CH3CC on the (111) surface of molybdenum
functional: r2SCAN+rVV10//rev-vdW-DF2
remark: the same calculation in rev-vdW-DF2 missed its lab check
reaction energy of formation from gaseous CH4 and gaseous H2: 2.08 eV

interstitial F in amorphous In-Ga-O with an In/Ga atomic ratio of 1/2, mean over 3 sites with 2 In + 1 Ga around the defect's anion, Fermi level at the conduction band minimum, against ½F2
functional: HSE06 hybrid DFT
remark: a learned potential made the glass; not checked against measurements
E_f (q = -1): -3.19 eV

Ti(CH3CH(CH3)O) adsorbed on Al-terminated γ-TiAl(110)
functional: r2SCAN+rVV10//rev-vdW-DF2
remark: the same calculation in rev-vdW-DF2 missed its lab check; the energy of spin polarization is rev-vdW-DF2's; the slab's lower magnetic state isn't used
formation energy relative to Ti(s), CH4(g), H2O(g) and H2(g): 0.70 eV

Rh(Me-amd)(CO) adsorbed on Al/Rh-terminated RhAl(110), Me-amd: N,N'-dimethylacetamidinate
functional: RPBE//rev-vdW-DF2
remark: the same calculation in rev-vdW-DF2 missed its lab check
ΔE_f (vs. Rh(s), CH4(g), NH3(g), H2O(g), H2(g)): 6.92 eV

c-[C(CH2CH3)(SiI2)CHCHCHCH] adsorbed on CoSi2(111) with Si termination
functional: RPBE//rev-vdW-DF2
remark: the same calculation in rev-vdW-DF2 missed its lab check; some starts fell apart, so it may be short-lived
formation energy relative to CH4(g), SiH4(g), HI(g) and H2(g): 7.36 eV

TiI/C54-TiSi2(111) (Si-terminated, Si precoverage 8.8 nm⁻²), 1.36 nm² surface supercell
functional: RPBE//rev-vdW-DF2
remark: the same calculation in rev-vdW-DF2 missed its lab check on clean surfaces
reaction energy of formation from solid titanium, gaseous HI and gaseous H2: -2.17 eV
adsorption energy difference from the bare surface (positive if weaker): 0.01 eV

SiH2Br* on the Si-terminated hexagonal MoSi2(10-11) surface
functional: RPBE//rev-vdW-DF2
remark: the same calculation in rev-vdW-DF2 missed its lab check; some starts fell apart, so it may be short-lived
energy of formation from SiH4(g), HBr(g) and H2(g): -0.72 eV

an O vacancy near the interface of GeO2 on Ge(001), 0.1 Å into the amorphous GeO2 from interface 2, at a site bonded to 2 Ge, Fermi level at the VBM of Ge, against O2 molecules
functional: HSE06 hybrid DFT
remark: one site in one model; not checked against measurements
E_f (q = 0): 2.70 eV
E_f (q = -1): 4.61 eV
E_f (q = -2): 5.25 eV